Simulation summary

We ran hybrid DFT (HSE06) on a substitutional Au impurity at the Cu site (site 4 of 4) in monoclinic Mo3Cu4Al4 (Cm) (1 in 12) and found that its substitutional energy is 0.13 eV. When orthorhombic V3MoGe8 (Immm) is calculated with PET-OMAD-S (machine-learned potential), the aggregate shear-wave velocity VS is 3.683 km/s and the θD from elastic constants is 497.6 K. We ran hybrid DFT (HSE06) on the (0 0 1) surface plane of orthorhombic Cu3ZnAl2 (Imma) (12.5 Å film) and found that its calculated energy band gap is 0.00 eV. When the (11-20) surface plane of rhombohedral MgHg3ZnTe5 (R3m) (9.1 Å film) is calculated with DFT (PBEsol), the conduction band minimum below the vacuum level is 4.07 eV. When the (110) surface of TiTaMoIr (F-43m) (8.9 Å film) is calculated with DFT (r2SCAN), the DOS near EF (about ±0.2 eV) is 0.656 states/eV per atom. We ran HISS on the (110) surface of Hf5Co4Zn (P4/mmm) (8.9 Å film) (remark: doubtful) and found that its work function is 4.13 eV. We ran BLYP on a substitutional Fe impurity at the Al site (next to 8 Al and 4 W) in tetragonal W4PtCuAl10 (I4/mmm) (5% Fe) and found that its DOS near EF (about ±0.4 eV) is 0.469 states/eV per atom, its DOS spin polarization near EF is -6.42 %, its total magnetic moment per cell is 4.068 Bohr magnetons and its highest spin magnetic moment among all atomic sites is 2.694 Bohr magnetons. We ran DFT-LDA on a neutral Zn-on-Hg antisite (site 1 of 3) in CdHg4Zn3Te8 (Cmm2) (32-atom cell, from the pure elements) (remark: doubtful: it includes the strain energy of another functional's geometry) and found that its E_f is -0.12 eV. When a 2D sheet of monoclinic LiSO3F (C2/m) (1 layer) is calculated with DFT-LDA (remark: doubtful: it includes the strain energy of another functional's geometry), the formation energy per atom is -2.09 eV per atom. When the (10-11) surface plane of rhombohedral Ni3Sn4 (R-3m) (10.5 Å film) is calculated with hybrid DFT (HSE06), the work function is 4.47 eV. We ran r2SCAN+D3(BJ) on the (100) surface of CaY2As2 (P4/mbm) (7.8 Å film) and found that its surface energy per unit area is 1.59 J m-2. We ran DFT (PBEsol) on hexagonal CoPd (P-6m2) and found that its cell parameter a is 2.649 Å, its unit cell dimension c is 4.193 Å, its calculated density is 10.77 g cm⁻³, its average nearest-neighbour interatomic distance is 2.595 Å and its average distance between Pd and its 12 nearest neighbours is 2.622 Å.